Calculations on Mg3ZnTe4 in #221 with PBEsol yield a formation energy of -0.65 eV per atom.
With MACE-MPA-0 (machine-learned potential), we obtain for CuPt-ordered GaAlAs2 in R3m (-3% uniaxial strain along [0001]) a lowest optical phonon at the zone centre (negative if imaginary) of 69.77 cm⁻¹.